Calculated properties

With PBEsol on HSE06 geometries, we obtain for substitutional Ti on the Hf site in o-hafnium dioxide (Pca2₁) (charge +2, spin 1, about C1 symmetry, nucleus: O with 2 Hf at 2.17 to 2.28 Å, 1 Ti at 2.25 Å and 1 O at 2.49 Å, with the most spin) (remark: a lower, rearranged state exists; the electron may be partly the host's own) an isotropic hyperfine interaction with the oxygen-17 nucleus of -11.6 MHz, an anisotropic ¹⁷O hyperfine coupling constant b (A∥ = a + 2b) of -42.1 MHz, a ¹⁷O C_Q of -8.05 MHz and a ∫(ρ↑ − ρ↓) dV over the atom's Voronoi cell of 0.583 electrons.